rVV10 predicts that H4FeMnO4 (P2/m) (remark: not the ground state) has a cell volume per atom of 8.8 Å^3/atom.
PET-OMAD-S (machine-learned potential) gives SnCSi10 (C222) a cell volume per atom of 18.8 Å^3/atom.